Simulation summary

1. the gas-phase ligand exchange IrH(CO)4 + Zn(C2H5)2 → Ir(C2H5)(CO)4 + ZnH(C2H5): ωB97X-D3(BJ) reaction entropy at 298 K and 1 bar -11.9 J/(mol K), zero-point contribution to the reaction enthalpy -0.7 kJ/mol
2. heavily silicon-doped InN (P63mc, 6.25% of the indium replaced, 2.0×10²¹ dopant atoms/cm³), periodic array of neutral dopants, at the undoped r2SCAN lattice, no spin-orbit coupling: HSE06 on r²SCAN geometries (remark: not checked against measurements) dopant scattering potential for electrons (rms matrix element times cell volume, between states 0.55 Å⁻¹ apart and 1.44 eV from the band edge) 35 eV Å³
3. non-crystalline ZrSiO₄, one N2 molecule, at one cell's bottleneck, in a ring of 3 Zr, 4 Si and 7 O atoms, centred 1.59 Å from the nearest atom of the undisturbed glass, closest contact N to O 2.41 Å: PBE0-D3(BJ) on r²SCAN+rVV10 geometries (remark: not checked against measurements; a learned potential made the glass) barrier to permeation (highest point of the easiest path through the glass, relative to the free gas) 2.56 eV, barrier to diffusion (highest point of the easiest path through the glass, relative to the lowest site) 2.73 eV
4. t-phase Hf₀.₅Zr₀.₅O₂ (space group P42/nmc) with 12.5 cation% La and 6.25 cation% Mo, stress-free, one quasi-random Hf13Zr13La4Mo2O64 cell: HSE06 (remark: not checked against measurements; the tetragonal cell is distorted, and is tetragonal only on average) mean optical permittivity 4.55
5. reaction NiCp(NO)* → Ni(NO)* + (Cp)* on Al/Ni-terminated NiAl(110) precovered with 22.4 Ni per nm², 0.94 nm² cell: RPBE//rev-vdW-DF2 (remark: the surface itself rearranges; the layer rearranges into a higher form than its reference, and a lower one may exist; the clean surface was searched harder than the layer; only an estimate, as no saddle converged; it binds differently on the clean surface) energy of the transition state less that on the clean surface, both relative to the gas -3.46 eV
6. Si–Ge oxidation by H₂O₂(aq) in SiGe modeled as the Si(OH)₃-Ge(GeH₃)₃ cluster, 3 further explicit waters, etchant at 1 mol/L, multistep oxidation: LC-ωPBE-D3(BJ)/SMD//B3LYP-D4 (remark: this method missed its lab check; the change with temperature is unreliable; ωB97M-V's barriers for Ge and SiGe are far above those from measured etch rates) log10 of the Eyring rate per bond in s⁻¹ (80 °C, 1 mol/L of etchant) -4.4
7. the aqueous cleavage of the Al-N bond of Al(OH)F(H2O)-NHAl(OH)2(H2O) (a cluster model of AlN) by HCl, 3 further explicit waters, etchant at 1 mol/L, its parts already together, a path on which the metal first binds the new group: LC-ωPBE-D3(BJ)/SMD//B3LYP-D4 (remark: this method missed its lab check; the metal has fewer neighbors than in many solids, so may react far more easily than its film; the metal may hold too few waters; ωB97M-V's barriers on metals are below measured ones; forms with a further bridge, which can be much lower, were left out) Gibbs energy barrier at 25 °C (largest rise from the reactants or any minimum reached first) 87.5 kJ/mol, log10 of the Eyring rate per bond in s⁻¹ (25 °C, 1 mol/L of preassociated etchant) -2.5
8. bare Ta(110) surface, ordered monolayer of the phosphonic acid C11H26NO3P (R-PO(OH)2 → RPO3H* + ½ H2, R = 11-aminoundecyl), 5.21 molecules per nm², 2 per cell: rev-vdW-DF2 (remark: not checked against measurements) reaction energy per molecule (from the uncoated surface and the gas, negative if favourable) -3.91 eV, reaction energy per area (from the uncoated surface and the gas, negative if favourable) -20.4 eV/nm², work function of the uncoated surface 5.02 eV
9. vacant O site with NH introduced, near the interface of amorphous HfO₂ on amorphous SiO₂, 0.3 Å into the amorphous HfO2 from interface 1: HSE06 (remark: one site in one model; this method missed its lab check) isotropic N-14 hyperfine coupling of the atom with the most spin (charge state +1) 29.2 MHz
10. clean Pt(111) surface, N atom (bonded to 2 C and Hf, and to Pt of the surface; one of 2 alike) of intact adsorbed Hf(NMe2)4, coverage 0.94 per nm²: PBEsol ΔSCF on r²SCAN+rVV10 geometries (remark: not checked against measurements) core-level N 1s binding-energy shift (relative to N bonded to 2 C and Hf in gaseous Hf(NMe2)4, after adding the adsorbate-free surface's work function) 0.85 eV
11. α-cristobalite SiO₂(101) surface with 4.9 single silanol groups per nm², band of the symmetric N-C stretch of CH3 bonded to N (2 modes per cell) at the reacting site after the step O-Mo(NMe2)3* → O-MoH(NMe2)2* + MeN=CH2 (earlier: Mo(NMe2)4 binds at O-H and loses NMe2 as HNMe2), 1.6 nm² cell: rev-vdW-DF2 (remark: such values missed their lab check in r2SCAN+rVV10; the product may have lower forms) harmonic wavenumber (intensity-weighted mean) 928 cm-1
12. aminated m-HfO₂(001) (3.8 μ-NH₂ nm⁻², 3.8 μ-OH nm⁻²), surface Hf atom (bonded to 6 O; 1.7 Å below the adsorbate-free surface's top heavy atom) beside reacted Hf(NMe2)4 (turned into C8H25HfN4 (with H from the slab, on N and O)), coverage 0.95 per nm²: HSE06 ΔSCF on r²SCAN+rVV10 geometries (remark: its lab check passed, but had no case like this; the surface is metastable, as it has a lower form; its calibration, in a metal, may not carry over; other products may be lower; less sure for a transition metal in a compound) core-level Hf 4f7/2 binding energy (from the vacuum level of the adsorbate-free surface, calibrated to one measured line) 20.34 eV
13. Ga vacancy near the HfO₂/GaAs(110) interface, 3.3 Å into the GaAs from interface 2, the lower (110) face of GaAs against HfO2, at a site bonded to 4 As: r2SCAN (remark: one site in one model; one charge is only metastable; the defect moves or rebonds away from this site; not converged with the cell's size; the same calculation in HSE06 missed its lab check) transition level above valence band of GaAs (+3/+1) -0.13 eV
14. a-GaZnO (Ga:Zn = 1:5), O atom (of a hydroxyl; neighbours Zn at 1.98 Å (which has 4 O), Zn at 2.12 Å (4 O), Zn at 2.25 Å (3 O); H at 0.994 Å; 0.99 Å from the defect) at interstitial H (charge -1; as a hydroxyl; nearest metals Zn at 2.5 Å, Zn at 2.5 Å, Zn at 2.8 Å, Zn at 2.9 Å and Ga at 3.0 Å): HSE06 on r²SCAN geometries (remark: such values missed their lab check; a learned potential made the glass; metals trap two of the electrons, and in HSE06 such forms are almost never as stable as charge +1; includes a lasting rearrangement of the glass) quadrupole coupling C_Q of ¹⁷O -4.23 MHz, field-gradient asymmetry η 0.43
15. gas-phase dissociative electron attachment e⁻ + CrCp(NH2) → CrCp + NH2⁻: PBE0-D3(BJ)//ωB97X-D3(BJ) (remark: not checked against measurements) thermochemical threshold energy at 0 K 3.13 eV
16. hydroxylated monoclinic ZrO2(-111), with 4.5 bridging OH per nm², ordered monolayer of the silanetriol C4H12O3Si (O-H* + R-Si(OH)3 → O-Si(OH)2R* + H2O, R = butyl), 4.51 molecules per nm², 2 per cell: optB88-vdW on rev-vdW-DF2 geometries (remark: not checked against measurements; the silanes aren't cross-linked; includes a rearrangement of the surface) reaction energy per molecule (from the uncoated surface and the gas, negative if favourable) -1.54 eV